DFT results

At the r²SCAN+rVV10 level, Hf1 Mn2 Te6 Tl3 in C2/m, #12 shows a net spin moment of 0.78 μB per atom.
According to r2SCAN, In1 Mn1 S3 Zr1 in Cmcm, #63 has a net spin moment of 0.00 μB per atom.
According to r2SCAN, La6 N1 Sn2 in Fm-3m, #225 has a net spin moment of 0.00 μB per atom.
According to r²SCAN+rVV10, C6H4Cl2CuN2 in P21/c, #14 has a net spin moment of 0.00 μB per atom.
According to r2SCAN, Al3 Sc3 Zr2 in Immm, #71 has a net spin moment of 0.00 μB per atom.
At the r²SCAN+U level, Cr1 Mn2 O6 Zn1 in P1, #1 shows a net spin moment of 1.00 μB per atom.
According to r2SCAN, Ca2N2S in C2/c has a net spin moment of 0.00 μB per atom.
At the r²SCAN+rVV10 level, At1 Mn1 Se1 in Pmmn, #59 shows a net spin moment of 1.33 μB per atom.